Calculated properties

oxygen vacancy (V_O) in low-density amorphous InGaZnO4 (ρ = 4.75 g/cm³), Fermi level at the conduction band edge, relative to ½O2; HISS (remark: a learned potential made the glass; not checked against measurements); σ(E_f) over sites, q = +2: 0.71 eV; σ(E_f) over sites, q = 0: 0.57 eV
H_O (one H on an O site) in amorphous In-Ga-Zn oxide with In:Ga:Zn = 1:3:2, n-type limit (E_F at the CBM), references ½O2 and ½H2; HISS (remark: a learned potential made the glass; not checked against measurements; some of its traps are shallow in r2SCAN, and may ionise in a larger cell); σ(E_f) over sites, q = -1: 0.56 eV
H_O (one H on an O site) in amorphous In-Ga-Zn oxide with In:Ga:Zn = 2:1:1, n-type limit (E_F at the CBM), references ½O2 and ½H2; HISS (remark: a learned potential made the glass; not checked against measurements; some of its traps are shallow in r2SCAN, and may ionise in a larger cell); σ(E_f) over sites, q = -1: 0.56 eV
F on O's site in amorphous In-Zn oxide (In:Zn = 1:3), Fermi level at the conduction band minimum, against ½F2 and ½O2; HSE06 (relaxed in HSE06) (remark: a learned potential made the glass; not checked against measurements; some sites trap no further electrons); σ(E_f) over sites, q = +1: 0.36 eV
H_O (one H on an O site) in amorphous In-Ga-Zn oxide with In:Ga:Zn = 1:4:1, n-type limit (E_F at the CBM), references ½O2 and ½H2; DD-PBE0 (remark: a learned potential made the glass; not checked against measurements; some of its traps are shallow in r2SCAN, and may ionise in a larger cell); σ(E_f) over sites, q = -1: 0.42 eV
interstitial Cl in amorphous In2O3, Fermi level at the conduction band minimum, against ½Cl2; HSE06 (relaxed in HSE06) (remark: a learned potential made the glass; not checked against measurements); σ(E_f) over sites, q = -1: 0.45 eV
interstitial F in a non-crystalline In-Ga-Zn mixed oxide (In:Ga:Zn = 5:1:6 by moles of metal), Fermi level at the conduction band edge, relative to ½F2; DD-PBE0 (remark: a learned potential made the glass; not checked against measurements); σ(E_f) over sites, q = -1: 0.27 eV
O vacancy that has trapped two H in amorphous In–Zn oxide of composition In:Zn = 5:1, n-type limit (E_F at the CBM), references ½O2 and ½H2; HSE06 (relaxed in HSE06) (remark: a learned potential made the glass; not checked against measurements); σ(E_f) over sites, q = +2: 0.36 eV; σ(E_f) over sites, q = 0: 0.41 eV